Computed values

PBEsol + Boltzmann transport with a constant mean free path gives B2Rh3Y [P6/mmm, #191] (r2SCAN structure) (remark: the same calculation in r2SCAN missed its lab check; a component's sign depends on the scattering that is assumed; so anisotropic that a polycrystal's value can lie far from the mean) an ordinary Hall coefficient for B ∥ a and ω_cτ ≪ 1 at 295 K (R_H < 0 for electrons) of 1.35 ×10⁻¹⁰ m³/C, a low-field ordinary Hall coeff. (295 K, B ∥ c, n-type negative) of -0.155 ×10⁻¹⁰ m³/C and an orientationally averaged weak-field ordinary Hall coefficient at 295 K of 0.846 ×10⁻¹⁰ m³/C. TASK gives N-decorated O vacancy near the interface of amorphous Al2O3 on amorphous InGaZnO4 (1.5 Å into the amorphous InGaZnO4 from interface 1) (remark: one site in one model; the glass itself may hold the carrier; a nearby site is lower; a lower state of another sort isn't counted; the same calculation in HSE06 missed its lab check) a +3/+2 CTL referenced to the VBM of amorphous InGaZnO4 of 0.91 eV. optB88-vdW//rev-vdW-DF2 gives COOH* on Ru(0001) at an EtCp precoverage of 1.3 nm⁻² (1.59 nm² cell) (remark: the same calculation in rev-vdW-DF2 missed its lab check on clean surfaces) a formation energy E_f with respect to gaseous H2O, CH4 and H2 of 0.80 eV. DD-PBE0 + transition-state theory with r2SCAN prefactors predicts that oxygen vacancy (V_O) in amorphous gallium zinc oxide with Ga:Zn = 5:1 (mean over samples) (remark: a learned potential made the glass; not checked against measurements) has a log10(D [cm²/s]) (q = +2, T = 100 °C) of -23.6, a log10(D [cm²/s]) (q = +2, T = 200 °C) of -18.9, a log10(D [cm²/s]) (q = +2, T = 300 °C) of -15.8 and a log10(D [cm²/s]) (q = +2, T = 400 °C) of -13.7. PBEsol on rescaled r2SCAN geometries predicts that an unsupported (001) film with a thickness of 1.77 nm, made of niobium arsenide (NbAs) [I4_1md, #109] (12 atomic layers, unlike faces with the top one Nb-terminated, with 8.3 F atoms/nm² adsorbed in an ordered layer on the top face) (remark: this method missed its lab check on elements' work functions) has an average work function of the top and bottom surfaces of 5.38 eV. DD-r2SCAN predicts that a B_Si-V_Si pair in 4H-silicon carbide (on the hexagonal site of Si and the hexagonal site of Si, net spin 1 μB at charge 0 and 0 μB at charge -1) (remark: the same atoms are lower as another defect; may be a broken-symmetry spin state; the spin is unsure; such values missed their lab check) has a photoluminescence linewidth at 0 K for recombination of a conduction-band electron with the defect in charge state 0 of 0.49 eV and a full width at half maximum of the emission band at 0 K for hole capture at charge -1 of 0.36 eV. r²SCAN gives In2IrSr [Cmcm, #63] (r2SCAN structure, axes a < c < b) an areal ballistic conductance for transport normal to the (111) plane of 0.483 ×10¹⁵ S/m². r2SCAN+rVV10 predicts that platinum cluster (n = 2) on a bare alpha-phase Al2O3(0001) substrate (lowest form found, unreacted with the surface) (remark: this method missed its lab check; the flat form isn't level) has an E_b/n relative to isolated adatoms (positive = attractive) of 0.99 eV, a single-atom removal energy, referenced to an isolated adatom on the surface of 1.97 eV, an E_f/atom, referenced to the bulk metal of 2.68 eV and a per-atom atomization energy of the supported cluster, to free atoms and the bare surface of 3.43 eV. PW6B95-D3(BJ)//ωB97X-D3(BJ) gives the gas-phase oxidative addition RhCl3 + HCl → RhHCl4 (remark: the same calculation in ωB97M-V missed its lab check on activation energies; a ground state's spin is unsure) a H(TS) − H(separated reactants) at 298 K on the triplet (S = 1) surface of 89.4 kJ/mol. r²SCAN predicts that Pd_i in cobalt disilicide (CoSi2) [Fm-3m, #225] (remark: not checked against measurements) has a ΔE_f relative to the most stable Pd site (Co-rich limit set by E_f = 0 for a native defect) of 0.65 eV, a ΔE_f relative to the most stable Pd site (Si-rich limit set by E_f = 0 for a native defect) of 1.59 eV and an E_f − E_f,min for Pd sites at mid-range chemical potentials of 1.12 eV. r²SCAN predicts that the Σ9 (221)[1-10] symmetric tilt grain boundary in rock-salt MgO (remark: not checked against measurements) has a W_sep of 2.72 J m-2. PBEsol ΔSCF on r2SCAN+rVV10 geometries predicts that a C atom (bonded to H, N and C) of intact adsorbed pyridine on bare NiSi(010), in the setting Pnma, whose b is the shortest axis (coverage 0.89 per nm²) (remark: not checked against measurements; the thin slab distorts; the surface is metastable, as it has a lower form) has a core-level C 1s binding-energy shift (relative to C bonded to H, N and C in gaseous pyridine, after adding the adsorbate-free surface's work function) of -1.59 eV. HSE06 on r2SCAN geometries predicts that an In atom (neighbours O at 2.08, 2.12, 2.16, 2.17, 2.27 and 2.58 Å; nearest metal Ga at 2.99 Å; 4.58 Å from the defect) at an O vacancy holding one H (charge 0; as H on metal; the missing O was bonded to 1 In, 1 Ga and 1 Zn; nearest metals Zn at 1.8 Å, In at 2.4 Å, Ga at 2.8 Å, In at 3.2 Å and Zn at 3.4 Å) in low-density a-InGaZnO4 (ρ = 5.53 g/cm³) (remark: not checked against measurements; a learned potential made the glass; it may ionize in a larger cell; this method's Ga and In couplings were 30 to 70% too small in two measured radicals; the isotropic part lacks core polarization; this form is never the stable one in HSE06) has a ¹¹⁵In isotropic hyperfine coupling constant of 68.7 MHz, a ¹¹⁵In A-tensor principal value (smallest by absolute value) of 67.4 MHz, an intermediate-magnitude principal value of the ¹¹⁵In hyperfine tensor of 67.8 MHz and a ¹¹⁵In A-tensor principal value (largest by absolute value) of 70.9 MHz. ωB97M-V/C-PCM//B3LYP-D4 predicts that the aqueous reaction SiF(OSiH3)3 + H3PO4 → HF + Si(OSiH3)3(OP(O)(OH)2) (undissociated molecules at 1 mol/L in pure water, no explicit solvent) (remark: checked against only a few measurements) has a Δ_rG(25 °C) of 41.1 kJ/mol. ωB97X-D3(BJ) predicts that gaseous SnMe2Br2⁻ (doublet, anion of: dibromodimethyltin) has a Hirshfeld charge of the tin atom of 0.27 e, a q_Hirshfeld per Me ligand of -0.20 e, a Hirshfeld charge per Br atom of -0.43 e, a Hirshfeld spin on Sn of 0.55, a Hirshfeld spin density on each methyl ligand of 0.07 and an integrated spin density on each Br atom (Hirshfeld partitioning) of 0.15. transition-state theory on r2SCAN+rVV10 predicts that bis(2,4-dimethylpentadienyl)ruthenium adsorbed on a full inhibitor layer of acetic acid (bound by AcOH + OH* → C2H3O2* + H2O; 0.7 per nm²) on methylated a-SiO2 slab modeling SiOCH, bearing 2.8 Si-CH3 groups and 1.4 OH groups per nm² (1.45 nm² cell, gas at 10 Pa) (remark: not checked against measurements; one patch of a glass that a learned potential made; the slab may have a lower form; with estimated vibrations) has a log10 of the equilibrium fractional coverage by the intact molecule at 250 °C, ignoring reactions of -9.9.